Q: What does DFT (r2SCAN) give for Sr3Au4P2 [C2/m, no. 12]?
A: The mean interband ε″ (800–2500 nm) is 3.7.

Q: What does DFT (r2SCAN) give for Y4RhZn2Al [R-3m, no. 166]?
A: The mean interband ε″ (800–2500 nm) is 32.

Task: estimate the DFT (r2SCAN) result for Pd9AuTe2 [P4/mmm, no. 123].
Answer: mean interband ε″ (800–2500 nm) 56

Task: estimate the DFT (r2SCAN) result for Y5Pt2As [I4/mcm, no. 140].
Answer: mean interband ε″ (800–2500 nm) 35

Task: estimate the r²SCAN+rVV10 result for Y4SiTe2S [P2/m, no. 10].
Answer: mean interband ε″ (800–2500 nm) 6.8

Task: estimate the r²SCAN+rVV10 result for Sr2CuAu3Sb4 [P-4m2, no. 115].
Answer: mean interband ε″ (800–2500 nm) 15

Task: estimate the DFT (r2SCAN) result for CaCuGe [Pnma, no. 62].
Answer: mean interband ε″ (800–2500 nm) 19

Task: estimate the DFT (r2SCAN) result for Hf2GeSi [P2_1/m, no. 11].
Answer: mean interband ε″ (800–2500 nm) 42

Q: What does DFT (r2SCAN) give for Cu5Ge [R32]?
A: The mean interband ε″ (800–2500 nm) is 60.

Task: estimate the DFT (r2SCAN) result for Sr2MgPt4Zn3 [P-4m2, no. 115].
Answer: mean interband ε″ (800–2500 nm) 38

Task: estimate the DFT (r2SCAN) result for V2NiGa [Immm].
Answer: mean interband ε″ (800–2500 nm) 43

Task: estimate the DFT (r2SCAN) result for Sr3Pt2Ge4 [C2/m, no. 12].
Answer: mean interband ε″ (800–2500 nm) 18

Q: What does DFT (r2SCAN) give for SrSnSi [C2/m, no. 12]?
A: The mean interband ε″ (800–2500 nm) is 5.1.

Task: estimate the DFT (r2SCAN) result for Cu2HfIn [Fm-3m].
Answer: mean interband ε″ (800–2500 nm) 9.2

Task: estimate the DFT (r2SCAN) result for La5RuSi2 [Pbam, no. 55].
Answer: mean interband ε″ (800–2500 nm) 30

Task: estimate the DFT (r2SCAN) result for Zr7Ni10 [Cmce].
Answer: mean interband ε″ (800–2500 nm) 50